Relaxed structures from a DFT study of these cases:
- H2 adsorbed on β-Si3N4(0001) with 6.0 OH and 6.0 NH per nm², carrying the product of O-H* + Ru(acac)2(CO)2 → O-Ru(acac)(CO)2* + Hacac
- the reaction Ru(acac)(CO)2* + H2 → RuH(CO)2* + Hacac on β-Si3N4(0001) with 6.0 OH and 6.0 NH per nm², carrying the product of O-H* + Ru(acac)2(CO)2 → O-Ru(acac)(CO)2* + Hacac

They can include metastable forms and reference structures, such as a clean host or a free molecule. Learned potentials proposed many of the starting structures, and made any amorphous part.

A slab (C7H42N60O13RuSi45), relaxed in r2SCAN+rVV10 with the first 60 atoms held:
168
Lattice="13.1581 0 0 -6.5791 11.3953 0 0 0 27.5" pbc="T T F"
H 10.907 0.976 6
H 6.859 1.361 6
H 1.971 1.461 6
H 4.328 4.775 6
H 0.28 5.159 6
H 8.55 5.26 6
H -2.251 8.573 6
H 6.859 8.958 6
H 1.971 9.058 6
H 4.546 1.866 6.36
H -0.657 2.727 6.36
H 9.268 3.005 6.359
H -2.033 5.664 6.36
H 5.922 6.525 6.36
H 2.69 6.803 6.359
H 4.546 9.463 6.36
H -0.657 10.323 6.36
H -3.89 10.602 6.359
N 8.772 0 7.197
Si 10.487 0.212 7.197
Si 7.731 1.378 7.197
Si 1.52 2.207 7.197
N -0.203 2.392 7.197
N 4.609 2.426 7.197
N 8.752 2.779 7.197
N 2.193 3.798 7.197
Si 3.908 4.011 7.197
Si 1.152 5.177 7.197
Si 8.099 6.006 7.197
N -1.97 6.225 7.197
N 6.376 6.19 7.197
N 2.173 6.577 7.197
N -4.386 7.597 7.197
Si -2.672 7.809 7.197
Si 7.731 8.975 7.197
Si 1.52 9.804 7.197
N -0.203 9.989 7.197
N 4.609 10.023 7.197
N -4.406 10.375 7.197
N 4.386 0 8.649
N 10.985 1.02 8.649
N 1.97 1.372 8.649
N 6.782 1.406 8.649
Si 5.059 1.591 8.649
Si -1.152 2.42 8.649
Si 9.251 3.586 8.649
N -2.193 3.798 8.649
N 4.406 4.818 8.649
N 0.203 5.205 8.649
N 8.549 5.171 8.649
Si -1.52 5.39 8.649
Si 5.427 6.218 8.649
Si 2.672 7.384 8.649
N 4.386 7.597 8.649
N -2.173 8.617 8.649
N 1.97 8.969 8.649
N 6.782 9.003 8.649
Si 5.059 9.188 8.649
Si -1.152 10.017 8.649
Si -3.908 11.183 8.649
N 8.769 -0.001 10.118
Si 10.489 0.198 10.097
Si 7.738 1.391 10.098
Si 1.507 2.211 10.104
N -0.218 2.396 10.095
N 4.619 2.416 10.095
N 8.765 2.791 10.099
N 2.192 3.805 10.149
Si 3.914 3.998 10.098
Si 1.158 5.194 10.103
Si 8.084 6.007 10.098
N -1.958 6.209 10.1
N 6.356 6.184 10.099
N 2.185 6.591 10.097
N -4.382 7.593 10.115
Si -2.663 7.798 10.103
Si 7.741 8.983 10.098
Si 1.5 9.806 10.097
N -0.224 9.994 10.101
N 4.615 10.007 10.099
N -4.395 10.389 10.104
N 10.988 0.998 11.545
N 8.518 5.172 11.55
N 1.941 8.971 11.547
N 6.799 8.981 11.54
N 1.977 1.402 11.55
N 6.8 1.435 11.551
Si 5.077 1.593 11.56
Si -1.165 2.404 11.555
Si 9.242 3.603 11.562
N 4.399 4.798 11.553
N 0.225 5.227 11.562
Si -1.505 5.384 11.564
Si 5.413 6.208 11.56
Si 2.671 7.407 11.553
N -2.168 8.6 11.554
Si 5.09 9.182 11.557
Si -1.171 10.01 11.567
Si -3.917 11.205 11.571
N 4.388 0.011 11.653
N 10.962 3.797 11.659
N 4.387 7.599 11.654
N -0.152 2.42 12.925
N -4.46 10.358 12.94
Si 10.482 0.216 13.01
Si 7.735 1.351 13.014
Si 1.528 2.154 13.045
N 4.548 2.454 12.959
N 8.757 2.733 12.974
Si 3.889 4.033 13.025
Si 1.137 5.189 13.041
Si 8.118 6.025 13.012
N -2.035 6.247 12.956
N 6.41 6.225 12.969
N 2.21 6.522 12.953
Si -2.696 7.843 13.031
Si 7.733 8.973 13.018
Si 1.536 9.814 13.014
N -0.165 10.021 12.967
N 4.58 10.039 12.962
N 8.767 7.604 13.145
N 2.203 11.391 13.136
N 2.174 3.803 13.344
H 4.071 1.808 13.592
H 9.534 2.634 13.627
H -2.504 5.626 13.615
H 2.984 6.433 13.611
H 6.124 6.97 13.607
H 4.13 9.417 13.633
H -0.483 10.716 13.642
H -0.508 2.979 13.698
H -4.224 10.82 13.816
H 5.307 5.273 14.133
H -0.617 5.9 14.11
H 8.435 4.228 14.209
H 1.881 8.017 14.207
O 10.917 1.066 14.335
O 6.777 1.282 14.331
O 2.049 1.373 14.349
O 4.396 4.948 14.28
O 8.63 5.175 14.313
O 0.138 5.312 14.313
O 6.756 8.916 14.326
H -1.286 8.966 14.264
O 2.051 8.968 14.315
H 6.055 9.584 14.279
H 11.853 1.301 14.407
H 6.086 1.955 14.366
O -2.189 8.629 14.359
H 10.609 3.814 15.643
O 0.049 2.914 15.734
Ru 2.151 2.94 15.721
C 3.986 2.879 15.954
O 5.09 2.796 16.258
H 10.843 2.292 16.495
C 11.043 3.361 16.542
C -0.641 3.629 16.544
O 2.132 4.742 16.677
H 1.406 7.322 17.089
C 2.047 1.915 17.219
C -0.157 4.664 17.344
C 1.117 5.233 17.272
H 10.55 3.806 17.403
H -0.886 5.185 17.948
C 1.363 6.577 17.888
O 1.974 1.251 18.151
H 2.329 6.586 18.392
H 0.572 6.86 18.579

A slab (C7H44N60O13RuSi45), relaxed in r2SCAN+rVV10 with the first 60 atoms held:
170
Lattice="13.1581 0 0 -6.5791 11.3953 0 0 0 27.5" pbc="T T F"
H 10.907 0.976 6
H 6.859 1.361 6
H 1.971 1.461 6
H 4.328 4.775 6
H 0.28 5.159 6
H 8.55 5.26 6
H -2.251 8.573 6
H 6.859 8.958 6
H 1.971 9.058 6
H 4.546 1.866 6.36
H -0.657 2.727 6.36
H 9.268 3.005 6.359
H -2.033 5.664 6.36
H 5.922 6.525 6.36
H 2.69 6.803 6.359
H 4.546 9.463 6.36
H -0.657 10.323 6.36
H -3.89 10.602 6.359
N 8.772 0 7.197
Si 10.487 0.212 7.197
Si 7.731 1.378 7.197
Si 1.52 2.207 7.197
N -0.203 2.392 7.197
N 4.609 2.426 7.197
N 8.752 2.779 7.197
N 2.193 3.798 7.197
Si 3.908 4.011 7.197
Si 1.152 5.177 7.197
Si 8.099 6.006 7.197
N -1.97 6.225 7.197
N 6.376 6.19 7.197
N 2.173 6.577 7.197
N -4.386 7.597 7.197
Si -2.672 7.809 7.197
Si 7.731 8.975 7.197
Si 1.52 9.804 7.197
N -0.203 9.989 7.197
N 4.609 10.023 7.197
N -4.406 10.375 7.197
N 4.386 0 8.649
N 10.985 1.02 8.649
N 1.97 1.372 8.649
N 6.782 1.406 8.649
Si 5.059 1.591 8.649
Si -1.152 2.42 8.649
Si 9.251 3.586 8.649
N -2.193 3.798 8.649
N 4.406 4.818 8.649
N 0.203 5.205 8.649
N 8.549 5.171 8.649
Si -1.52 5.39 8.649
Si 5.427 6.218 8.649
Si 2.672 7.384 8.649
N 4.386 7.597 8.649
N -2.173 8.617 8.649
N 1.97 8.969 8.649
N 6.782 9.003 8.649
Si 5.059 9.188 8.649
Si -1.152 10.017 8.649
Si -3.908 11.183 8.649
N 8.772 0 10.123
Si 10.494 0.198 10.097
Si 7.74 1.391 10.096
Si 1.511 2.212 10.106
N -0.217 2.395 10.103
N 4.614 2.413 10.095
N 8.77 2.789 10.099
N 2.193 3.804 10.118
Si 3.912 3.999 10.094
Si 1.16 5.191 10.097
Si 8.085 6.007 10.098
N -1.967 6.206 10.099
N 6.359 6.192 10.097
N 2.182 6.593 10.101
N -4.384 7.594 10.118
Si -2.665 7.797 10.102
Si 7.738 8.983 10.096
Si 1.5 9.807 10.099
N -0.225 9.994 10.103
N 4.612 10.004 10.099
N -4.399 10.388 10.104
N 10.999 0.992 11.55
N 6.796 1.432 11.543
N 4.415 4.798 11.542
N 0.216 5.232 11.547
N 8.524 5.169 11.548
N 6.789 8.973 11.535
N 4.378 0.006 11.649
N 1.964 1.399 11.561
Si 5.071 1.588 11.557
Si -1.15 2.398 11.573
Si 9.252 3.601 11.561
Si -1.506 5.386 11.562
Si 5.414 6.207 11.557
Si 2.658 7.408 11.565
N -2.169 8.593 11.556
N 1.933 8.975 11.554
Si 5.079 9.176 11.558
Si -1.18 10.009 11.564
Si -3.928 11.205 11.573
N -2.184 3.791 11.669
N 4.378 7.594 11.663
N -4.468 10.342 12.935
Si 10.463 0.213 13.007
Si 7.726 1.364 13.006
N -0.154 2.411 12.994
N 4.569 2.448 12.963
N 8.763 2.732 12.969
Si 3.895 4.023 13.004
Si 1.148 5.168 13.009
Si 8.114 6.013 13.013
N -2.027 6.24 12.962
N 6.408 6.212 12.968
N 2.169 6.548 12.979
Si -2.696 7.831 13.03
Si 7.725 8.959 13.005
Si 1.521 9.818 13.018
N -0.182 10.025 12.973
N 4.562 10.035 12.96
N 8.763 0.002 13.149
Si 1.565 2.207 13.05
N 2.194 3.82 13.147
N 8.764 7.594 13.152
H 4.082 1.829 13.618
H 9.539 2.621 13.621
H -0.456 3.162 13.617
H -2.502 5.618 13.616
H 2.949 6.44 13.628
H 6.111 6.942 13.617
H 4.116 9.411 13.63
H -0.495 10.742 13.627
H -4.249 10.814 13.81
H 11.835 1.425 14.174
H 5.982 1.948 14.207
H 8.458 4.222 14.214
H 5.291 5.206 14.189
H -0.592 5.74 14.201
H 1.86 8.035 14.232
H -1.302 8.994 14.237
O 10.931 1.085 14.304
O 6.736 1.339 14.302
O 2.167 1.375 14.294
O 4.377 4.888 14.304
O 0.152 5.121 14.309
O 8.627 5.174 14.319
O 6.741 8.901 14.313
O 2.03 8.988 14.331
H 6.053 9.584 14.276
O -2.19 8.621 14.359
H -4.881 8.57 16.066
O 4.178 1.474 16.294
Ru 2.111 1.735 16.276
C 2.3 3.62 16.258
C 0.271 2.041 16.39
O 2.382 4.746 16.407
O -4.683 11.07 16.374
O -0.836 2.282 16.544
H 0.238 11.256 16.575
C -3.762 10.253 16.722
C 4.754 0.431 16.767
H 6.556 1.581 16.888
H -3.367 8.147 16.91
C -4.208 8.835 16.88
C -2.433 10.591 16.992
C 6.206 0.581 17.119
H -1.789 9.791 17.331
H -4.781 8.752 17.809
H 2.49 2.113 17.936
H 1.98 1.445 17.99
H 6.332 0.379 18.186

A slab (C7H44N60O13RuSi45), relaxed in r2SCAN+rVV10 with the first 60 atoms held:
170
Lattice="13.1581 0 0 -6.5791 11.3953 0 0 0 27.5" pbc="T T F"
H 10.907 0.976 6
H 6.859 1.361 6
H 1.971 1.461 6
H 4.328 4.775 6
H 0.28 5.159 6
H 8.55 5.26 6
H -2.251 8.573 6
H 6.859 8.958 6
H 1.971 9.058 6
H 4.546 1.866 6.36
H -0.657 2.727 6.36
H 9.268 3.005 6.359
H -2.033 5.664 6.36
H 5.922 6.525 6.36
H 2.69 6.803 6.359
H 4.546 9.463 6.36
H -0.657 10.323 6.36
H -3.89 10.602 6.359
N 8.772 0 7.197
Si 10.487 0.212 7.197
Si 7.731 1.378 7.197
Si 1.52 2.207 7.197
N -0.203 2.392 7.197
N 4.609 2.426 7.197
N 8.752 2.779 7.197
N 2.193 3.798 7.197
Si 3.908 4.011 7.197
Si 1.152 5.177 7.197
Si 8.099 6.006 7.197
N -1.97 6.225 7.197
N 6.376 6.19 7.197
N 2.173 6.577 7.197
N -4.386 7.597 7.197
Si -2.672 7.809 7.197
Si 7.731 8.975 7.197
Si 1.52 9.804 7.197
N -0.203 9.989 7.197
N 4.609 10.023 7.197
N -4.406 10.375 7.197
N 4.386 0 8.649
N 10.985 1.02 8.649
N 1.97 1.372 8.649
N 6.782 1.406 8.649
Si 5.059 1.591 8.649
Si -1.152 2.42 8.649
Si 9.251 3.586 8.649
N -2.193 3.798 8.649
N 4.406 4.818 8.649
N 0.203 5.205 8.649
N 8.549 5.171 8.649
Si -1.52 5.39 8.649
Si 5.427 6.218 8.649
Si 2.672 7.384 8.649
N 4.386 7.597 8.649
N -2.173 8.617 8.649
N 1.97 8.969 8.649
N 6.782 9.003 8.649
Si 5.059 9.188 8.649
Si -1.152 10.017 8.649
Si -3.908 11.183 8.649
N 8.772 0 10.121
Si 10.493 0.198 10.096
Si 7.74 1.391 10.096
Si 1.51 2.21 10.108
N -0.217 2.395 10.101
N 4.616 2.413 10.096
N 8.767 2.789 10.098
N 2.194 3.803 10.12
Si 3.913 3.998 10.097
Si 1.16 5.19 10.095
Si 8.084 6.007 10.098
N -1.97 6.206 10.096
N 6.357 6.191 10.1
N 2.185 6.591 10.1
N -4.384 7.594 10.119
Si -2.666 7.797 10.1
Si 7.739 8.984 10.096
Si 1.501 9.806 10.098
N -0.224 9.994 10.102
N 4.613 10.004 10.1
N -4.399 10.389 10.104
N 10.998 0.994 11.546
N 6.798 1.432 11.546
N 4.415 4.795 11.55
N 0.214 5.232 11.541
N 6.792 8.977 11.538
N 1.961 1.397 11.564
Si 5.074 1.586 11.557
Si -1.153 2.402 11.569
Si 9.248 3.601 11.56
N 8.519 5.168 11.55
Si -1.508 5.384 11.557
Si 5.413 6.205 11.562
Si 2.66 7.404 11.564
N -2.166 8.592 11.554
N 1.939 8.974 11.551
Si 5.082 9.176 11.559
Si -1.176 10.007 11.566
Si -3.927 11.205 11.574
N 4.381 0.005 11.652
N -2.19 3.793 11.663
N 4.38 7.594 11.667
N -4.45 10.33 12.933
Si 10.474 0.217 13.004
Si 7.733 1.356 13.007
N -0.16 2.414 12.979
N 4.563 2.44 12.969
N 8.762 2.73 12.969
Si 3.884 4.018 13.009
Si 1.14 5.162 13.005
Si 8.112 6.01 13.016
N -2.031 6.239 12.957
N 6.405 6.208 12.975
N 2.168 6.539 12.973
Si -2.696 7.829 13.025
Si 7.731 8.956 13.007
Si 1.53 9.816 13.016
N -0.173 10.02 12.971
N 4.576 10.039 12.967
Si 1.547 2.201 13.055
N 2.197 11.393 13.143
N 2.186 3.813 13.153
N 8.765 7.589 13.156
H 4.035 1.807 13.575
H 9.539 2.63 13.621
H -0.482 3.117 13.644
H -2.505 5.616 13.611
H 2.943 6.435 13.628
H 6.109 6.939 13.623
H 4.107 9.416 13.626
H -0.484 10.729 13.635
H -4.159 10.748 13.814
H 6.008 1.94 14.206
H 8.449 4.219 14.221
H 5.272 5.191 14.221
H -0.609 5.754 14.168
H 1.868 8.033 14.232
H -1.292 8.978 14.243
H 6.041 9.573 14.245
O 10.921 1.09 14.311
O 6.75 1.318 14.307
O 2.12 1.36 14.301
H 11.852 1.37 14.29
O 4.359 4.87 14.325
O 0.132 5.133 14.292
O 8.624 5.17 14.323
O 6.749 8.912 14.318
O 2.053 8.984 14.322
O -2.188 8.622 14.352
H -3.781 8.597 16.083
Ru 2.185 1.7 16.285
C 2.009 3.585 16.291
O -4.131 11.038 16.327
O 0.136 1.373 16.387
C 4.025 2.014 16.363
H 10.736 0.624 16.496
O 5.136 2.239 16.516
O 1.974 4.713 16.45
H 7.824 8.084 16.805
C -4.991 10.206 16.771
C -4.511 8.792 16.867
C 12.789 0.341 16.962
C 6.869 10.53 17.192
C 11.359 0.488 17.381
H 6.286 9.727 17.621
H -4.005 8.664 17.829
H 4.431 11.021 17.945
H 2.324 1.364 17.993
H 11.257 1.392 17.985
H 1.893 2.087 17.957

A slab (C7H42N60O13RuSi45), relaxed in r2SCAN+rVV10 with the first 60 atoms held:
168
Lattice="13.1581 0 0 -6.5791 11.3953 0 0 0 27.5" pbc="T T F"
H 10.907 0.976 6
H 6.859 1.361 6
H 1.971 1.461 6
H 4.328 4.775 6
H 0.28 5.159 6
H 8.55 5.26 6
H -2.251 8.573 6
H 6.859 8.958 6
H 1.971 9.058 6
H 4.546 1.866 6.36
H -0.657 2.727 6.36
H 9.268 3.005 6.359
H -2.033 5.664 6.36
H 5.922 6.525 6.36
H 2.69 6.803 6.359
H 4.546 9.463 6.36
H -0.657 10.323 6.36
H -3.89 10.602 6.359
N 8.772 0 7.197
Si 10.487 0.212 7.197
Si 7.731 1.378 7.197
Si 1.52 2.207 7.197
N -0.203 2.392 7.197
N 4.609 2.426 7.197
N 8.752 2.779 7.197
N 2.193 3.798 7.197
Si 3.908 4.011 7.197
Si 1.152 5.177 7.197
Si 8.099 6.006 7.197
N -1.97 6.225 7.197
N 6.376 6.19 7.197
N 2.173 6.577 7.197
N -4.386 7.597 7.197
Si -2.672 7.809 7.197
Si 7.731 8.975 7.197
Si 1.52 9.804 7.197
N -0.203 9.989 7.197
N 4.609 10.023 7.197
N -4.406 10.375 7.197
N 4.386 0 8.649
N 10.985 1.02 8.649
N 1.97 1.372 8.649
N 6.782 1.406 8.649
Si 5.059 1.591 8.649
Si -1.152 2.42 8.649
Si 9.251 3.586 8.649
N -2.193 3.798 8.649
N 4.406 4.818 8.649
N 0.203 5.205 8.649
N 8.549 5.171 8.649
Si -1.52 5.39 8.649
Si 5.427 6.218 8.649
Si 2.672 7.384 8.649
N 4.386 7.597 8.649
N -2.173 8.617 8.649
N 1.97 8.969 8.649
N 6.782 9.003 8.649
Si 5.059 9.188 8.649
Si -1.152 10.017 8.649
Si -3.908 11.183 8.649
N 8.772 0 10.121
Si 10.493 0.198 10.098
Si 7.74 1.391 10.096
Si 1.511 2.213 10.104
N -0.218 2.393 10.104
N 4.612 2.413 10.094
N 8.769 2.789 10.099
N 2.192 3.804 10.117
Si 3.912 3.999 10.094
Si 1.16 5.192 10.096
Si 8.085 6.007 10.098
N -1.968 6.205 10.098
N 6.359 6.193 10.097
N 2.183 6.593 10.101
N -4.384 7.594 10.118
Si -2.665 7.796 10.101
Si 7.738 8.982 10.097
Si 1.5 9.807 10.099
N -0.225 9.995 10.102
N 4.613 10.005 10.1
N -4.4 10.389 10.104
N 6.795 1.432 11.543
N 4.416 4.799 11.541
N 0.216 5.232 11.546
N 8.523 5.169 11.549
N 6.791 8.978 11.538
N 10.997 0.991 11.551
N 1.964 1.398 11.562
Si 5.072 1.588 11.556
Si -1.153 2.396 11.574
Si 9.25 3.6 11.563
Si -1.507 5.383 11.56
Si 5.414 6.208 11.558
Si 2.659 7.407 11.565
N -2.167 8.593 11.553
N 1.933 8.975 11.554
Si 5.079 9.178 11.56
Si -1.179 10.008 11.564
Si -3.927 11.205 11.571
N 4.378 0.007 11.651
N -2.186 3.79 11.668
N 4.379 7.595 11.663
N -4.461 10.338 12.933
Si 10.461 0.214 13.009
Si 7.725 1.362 13.007
Si 1.558 2.217 13.041
N -0.156 2.41 12.995
N 4.569 2.449 12.963
N 8.759 2.731 12.97
Si 3.895 4.027 13.003
Si 1.145 5.17 13.009
Si 8.115 6.013 13.014
N -2.029 6.237 12.959
N 6.41 6.214 12.967
N 2.168 6.547 12.978
Si -2.695 7.827 13.025
Si 7.727 8.957 13.008
Si 1.521 9.816 13.018
N -0.182 10.024 12.973
N 4.564 10.038 12.963
N 8.761 0 13.145
N 2.193 3.822 13.141
N 8.766 7.593 13.152
H 4.073 1.829 13.608
H 9.535 2.622 13.625
H -0.463 3.15 13.628
H -2.5 5.616 13.616
H 2.943 6.443 13.634
H 6.109 6.937 13.622
H 4.12 9.413 13.635
H -0.493 10.74 13.629
H -4.176 10.763 13.811
H 11.819 1.412 14.229
H 5.982 1.956 14.186
H 8.455 4.224 14.223
H 5.292 5.203 14.196
H -0.593 5.74 14.206
H 1.857 8.038 14.245
H -1.294 8.997 14.214
O 10.908 1.085 14.312
O 6.728 1.34 14.3
O 2.172 1.37 14.286
O 4.376 4.89 14.302
O 0.149 5.118 14.305
O 8.628 5.176 14.32
O -2.18 8.62 14.349
O 6.751 8.909 14.322
O 2.032 8.99 14.331
H 6.059 9.587 14.284
Ru 2.132 1.78 16.227
C 2.284 3.646 16.216
H -4.869 8.667 16.156
C 0.303 2.041 16.356
O 2.357 4.774 16.392
O 4.146 1.595 16.539
O -0.809 2.255 16.54
O -4.598 11.166 16.573
C -3.651 10.314 16.716
C 4.814 0.529 16.804
H 6.614 1.681 16.831
H -3.268 8.201 16.789
C -2.292 10.634 16.794
C -4.095 8.898 16.888
H -1.603 9.815 16.948
H 0.296 11.32 16.892
C 6.236 0.742 17.223
H -4.546 8.792 17.879
H 6.271 0.777 18.316

A slab (C2H36N60O11RuSi45), relaxed in r2SCAN+rVV10 with the first 60 atoms held:
155
Lattice="13.1581 0 0 -6.5791 11.3953 0 0 0 27.5" pbc="T T F"
H 10.907 0.976 6
H 6.859 1.361 6
H 1.971 1.461 6
H 4.328 4.775 6
H 0.28 5.159 6
H 8.55 5.26 6
H -2.251 8.573 6
H 6.859 8.958 6
H 1.971 9.058 6
H 4.546 1.866 6.36
H -0.657 2.727 6.36
H 9.268 3.005 6.359
H -2.033 5.664 6.36
H 5.922 6.525 6.36
H 2.69 6.803 6.359
H 4.546 9.463 6.36
H -0.657 10.323 6.36
H -3.89 10.602 6.359
N 8.772 0 7.197
Si 10.487 0.212 7.197
Si 7.731 1.378 7.197
Si 1.52 2.207 7.197
N -0.203 2.392 7.197
N 4.609 2.426 7.197
N 8.752 2.779 7.197
N 2.193 3.798 7.197
Si 3.908 4.011 7.197
Si 1.152 5.177 7.197
Si 8.099 6.006 7.197
N -1.97 6.225 7.197
N 6.376 6.19 7.197
N 2.173 6.577 7.197
N -4.386 7.597 7.197
Si -2.672 7.809 7.197
Si 7.731 8.975 7.197
Si 1.52 9.804 7.197
N -0.203 9.989 7.197
N 4.609 10.023 7.197
N -4.406 10.375 7.197
N 4.386 0 8.649
N 10.985 1.02 8.649
N 1.97 1.372 8.649
N 6.782 1.406 8.649
Si 5.059 1.591 8.649
Si -1.152 2.42 8.649
Si 9.251 3.586 8.649
N -2.193 3.798 8.649
N 4.406 4.818 8.649
N 0.203 5.205 8.649
N 8.549 5.171 8.649
Si -1.52 5.39 8.649
Si 5.427 6.218 8.649
Si 2.672 7.384 8.649
N 4.386 7.597 8.649
N -2.173 8.617 8.649
N 1.97 8.969 8.649
N 6.782 9.003 8.649
Si 5.059 9.188 8.649
Si -1.152 10.017 8.649
Si -3.908 11.183 8.649
N 8.772 0.002 10.12
Si 10.493 0.202 10.1
Si 7.737 1.391 10.099
Si 1.503 2.208 10.101
N -0.222 2.396 10.102
N 4.609 2.404 10.1
N 8.766 2.788 10.099
N 2.192 3.796 10.108
Si 3.911 3.995 10.095
Si 1.163 5.188 10.096
Si 8.086 6.007 10.096
N -1.971 6.206 10.1
N 6.363 6.2 10.095
N 2.188 6.59 10.1
N -4.387 7.599 10.119
Si -2.667 7.794 10.095
Si 7.743 8.992 10.092
Si 1.505 9.809 10.098
N -0.224 9.997 10.102
N 4.612 10.007 10.098
N -4.389 10.391 10.118
N 6.791 1.422 11.547
N 4.419 4.801 11.534
N 0.218 5.238 11.541
N 8.535 5.17 11.541
N -2.168 8.592 11.549
N 1.944 8.977 11.547
N 6.798 9.034 11.537
N 10.999 0.993 11.553
N 1.929 1.377 11.555
Si 5.069 1.591 11.571
Si -1.149 2.398 11.578
Si 9.252 3.597 11.562
Si -1.498 5.378 11.559
Si 5.419 6.202 11.557
Si 2.667 7.406 11.562
Si 5.072 9.185 11.56
Si -1.168 10.006 11.565
Si -3.936 11.217 11.595
N -2.186 3.79 11.667
N 4.39 7.597 11.661
N -2.209 11.392 11.689
Si 10.467 0.224 13.019
Si 7.724 1.359 13.014
Si 1.563 2.23 13.041
N -0.152 2.411 12.987
N 4.575 2.462 12.97
N 8.754 2.731 12.966
Si 3.889 4.037 13.002
Si 1.153 5.173 13.004
Si 8.12 5.997 13.01
N -2.004 6.23 12.97
N 6.421 6.196 12.956
N 2.169 6.557 12.974
Si -2.68 7.795 13.005
Si 7.707 8.909 13.002
Si 1.537 9.816 13.015
N -0.17 10.014 12.972
N 4.558 10.039 12.968
N 8.768 0.002 13.141
N 2.196 3.833 13.077
N -4.379 7.584 13.133
N -4.407 10.317 13.057
H -3.517 10.026 13.481
H 4.048 1.863 13.614
H 9.519 2.642 13.635
H -2.459 5.609 13.639
H 2.941 6.448 13.632
H 6.11 6.893 13.633
H 4.074 9.419 13.617
H -0.463 10.742 13.625
H -0.466 3.12 13.65
H 5.994 1.942 14.215
H 1.881 8.04 14.246
O 6.652 8.776 14.239
H -1.313 9.017 14.202
H 5.949 9.447 14.19
O 10.923 1.088 14.324
O 6.734 1.318 14.31
H 11.85 1.373 14.271
O 2.209 1.481 14.283
H 8.449 4.24 14.279
O 4.323 4.91 14.312
O 0.188 5.112 14.32
H 5.253 5.179 14.293
O 8.654 5.187 14.32
H -0.529 5.761 14.29
O -2.228 8.697 14.293
O 2.063 8.992 14.32
Ru -4.628 11.179 15.285
H -6.155 11.063 15.491
C -4.577 9.528 16.14
O -4.527 8.526 16.695
C 1.939 0.545 16.941
O 1.904 1.02 17.984
